At the r2SCAN level, the v(Zr)-H(i) associate in m-zirconia (remark: the host may rearrange around v_Zr–H_i(0)) shows an ε(0/3-) − Ev of 1.00 eV. According to r2SCAN+rVV10 with HSE06 band edges, Eu on Al's site in AlSb (F-43m) has an ε(+/0) − Ev of 0.52 eV, an Ec − ε(+/0) of 1.24 eV, an ε(0/-) − Ev of 0.68 eV and an Ec − ε(0/-) of 1.08 eV. At the r2SCAN level, F on C's site next to P on C's site in 4H-SiC (P63mc) shows an ε(2+/+) − Ev of 1.92 eV and an ε(+/0) − Ev of 2.17 eV. According to r2SCAN with HSE06 band edges, Fe(Zn) in stannite CuZn2GaSe4 (I-42m, no. 121) (remark: further charges may be stable) has an ε(+/0) − Ev of 0.51 eV, an Ec − ε(+/0) of 1.29 eV, an ε(0/-) − Ev of 1.79 eV and an Ec − ε(0/-) of 0.01 eV.